We ran DFT-r2SCAN on a PtSi/ZnO (10-10) stack and found that its interface energy per unit area is 0.18 J/m2.

When Cmcm LaRh(010) on Pnma GeS(100) is calculated with r2SCAN+rVV10 with HSE06 band edges (remark: this method failed a lab check: a barrier's change between two metals on one substrate), the φ_Bn is 0.78 eV and the φ_Bp is 0.91 eV.

We ran r2SCAN+rVV10 on I-42d CuInSe2(110) on F-43m BeTe(110) and found that its valence band offset (CuInSe2 relative to BeTe) is 0.14 eV.

When the WSeS/phosphorene vdW heterojunction is calculated with r2SCAN+rVV10 with HSE06 band edges, the conduction band offset (WSeS relative to phosphorene) is -0.174 eV.

We ran r2SCAN+rVV10 on the Ba2ZnBi2 (010)/BP (100) interface and found that its minimum interfacial distance is 2.77 Å and its interfacial dipole is -2.98 eV.

When the SiGe (110)/PbSe (110) interface is calculated with r2SCAN+rVV10, the work of separation per unit area is 1.02 J/m2 and the minimum interfacial distance is 2.28 Å.

We ran DFT-r2SCAN on Ag3Y on top of amorphous SiO2 (remark: a learned potential made the glass) and found that its EWF is 3.585 eV, its work function of the metal surface exposed by separating the interface is 3.315 eV and its work of adhesion W_ad for rigid separation is 1.227 J/m2.

When C54-TiSi2(111)//Si(001) interface, S on Si site (1.12 × 10¹⁴ atoms per square centimeter) is calculated with DFT-r2SCAN (remark: a lone dopant may differ; an idealized interface; this method failed its lab check), the difference in dopant formation energy, interface minus bulk C54-TiSi2 is -0.61 eV and the change in n-type Schottky barrier height (doped − undoped) is 0.01 eV.

We ran r2SCAN+rVV10 on P63/mmc Ti2AlC(0001) on Pnma NdScO3(100) and found that its minimum interfacial distance is 1.95 Å and its interfacial dipole is 2.55 eV.

We ran r2SCAN+rVV10 on the Ir (110)/La2Hf2O7 (110) interface and found that its minimum interfacial distance is 2.01 Å and its interfacial dipole is 1.80 eV.

When R-3m PdCoO2(01-12) on Imma Zn2SnO4(100) [spinel (110)] is calculated with r2SCAN+rVV10 with HSE06 band edges (remark: this method failed a lab check: a barrier's change between two metals on one substrate), the φ_Bn is 0.49 eV and the φ_Bp is 2.32 eV.

We ran DFT-HSE06 on C54-TiSi2(311)//Si(111) interface, C on Si site (1.3 × 10¹⁴ atoms per square centimeter) (remark: another sort of site lies lower; the contact is strongly strained; a lone dopant may differ; an idealized interface; the same calculation in r2SCAN failed its lab check) and found that its interfacial segregation energy (Si bulk reference) is -0.83 eV, its difference in dopant formation energy, interface minus bulk C54-TiSi2 is -2.37 eV and its dopant partitioning energy, C54-TiSi2 relative to Si is 1.53 eV.

When Pnma TiB(101) on P63mc ZnS(10-10) [4H polytype] is calculated with r2SCAN+rVV10 (remark: this method failed a lab check: work of separation), the work of separation per unit area is 2.33 J/m2.

When the Cr2AlC (0001)/NdS (100) interface is calculated with r2SCAN+rVV10, the work of separation per unit area is 2.23 J/m2, the minimum interfacial distance is 2.37 Å and the contact potential difference (CPD) is 2.32 eV.

When Cmcm FeAl6(100) on Fm-3m Mg2Ge(110) is calculated with r2SCAN+rVV10 (remark: this method failed a lab check: work of separation), the work of separation per unit area is 1.58 J/m2.

When the WTeSe/PtSe2 vdW heterojunction is calculated with r2SCAN+rVV10, the E_b is 16.16 meV/Å², the interlayer distance d is 3.471 Å and the interfacial dipole is -0.063 eV.

When the NbAu2 (10-10)/Cs2ZrCl6 (111) interface is calculated with r2SCAN+rVV10, the minimum interfacial distance is 2.55 Å and the interfacial dipole is 1.05 eV.

We ran HSE06 with spin–orbit coupling on the HgxMg1−xS (x = 0.25)–HgxZn1−xS (x = 0.3125) heterointerface, strained to GaAs (001) and found that its conduction band offset (Hg0.3125Zn0.6875S relative to Hg0.25Mg0.75S) is -0.315 eV, its valence band offset (Hg0.25Mg0.75S relative to Hg0.3125Zn0.6875S) is -0.594 eV, its calculated band gap of Hg0.25Mg0.75S is 2.880 eV and its calculated band gap of Hg0.3125Zn0.6875S is 1.971 eV.

When Si0.75Ge0.25 on (110) Si with Al substitution for either Ge or Si at the interface (1.19 × 10¹⁴ atoms per square centimeter) is calculated with DFT-r2SCAN (remark: the alloy is an ordered stand-in), the energy of the substitutional solute deep inside the Si region, relative to the primary interface site is 0.15 eV, the energy on the substitutional site in the fifth atomic layer of Si relative to the main interface site is 0.15 eV, the energy at the substitutional site in the third Si atomic layer relative to the main interface site is 0.13 eV, the energy of the substitutional solute in the first atomic layer on the Si side, relative to the primary interface site is 0.03 eV, the relative energy E_rel at the silicon site in the 1st atomic plane of Si0.75Ge0.25 (main interface site taken as zero) is 0.02 eV and the E_rel (Ge site, Si0.75Ge0.25 atomic layer 2, main interface site = 0) is 0.02 eV.

We ran HSE06 with spin–orbit coupling on the ZnSe–MgS heterointerface, strained to ZnSe (001) and found that its conduction band offset (MgS relative to ZnSe) is 0.579 eV, its valence band offset (ZnSe relative to MgS) is 1.637 eV, its calculated band gap of ZnSe is 2.323 eV and its calculated band gap of MgS is 4.539 eV.

When Sr0.5Pb0.5ZrO3/PbZr0.25Sn0.75O3 on BaSnO3(001) is calculated with a dielectric-dependent hybrid with spin–orbit coupling, the valence band offset (Sr0.5Pb0.5ZrO3 relative to PbZr0.25Sn0.75O3) is 0.294 eV, the calculated band gap of Sr0.5Pb0.5ZrO3 is 4.332 eV and the calculated band gap of PbZr0.25Sn0.75O3 is 3.409 eV.

When CuZn (110)/TiSi-terminated Ti5Si3 (0001) is calculated with r2SCAN+rVV10, the interface separation energy is 2.83 J/m2, the work of adhesion (limited to the metal's work of cohesion) is 2.83 J/m2, the equilibrium wetting angle θ_eq is 41 degrees and the equilibrium interfacial distance d_0 is 1.83 Å.

We ran r2SCAN with hybrid band edges on the amorphous B0.9Al0.1O1.5/Si heterojunction (remark: a learned potential made the glass; this method failed its lab check) and found that its conduction band offset (B0.9Al0.1O1.5 relative to Si) is 2.492 eV and its valence band offset (Si relative to B0.9Al0.1O1.5) is 6.423 eV.

We ran r2SCAN with HSE06 band edges on a ZrNi/AlGaAs2 (001) stack (remark: this method failed its lab check) and found that its φ_Bn is 0.85 eV and its φ_Bp is 0.89 eV.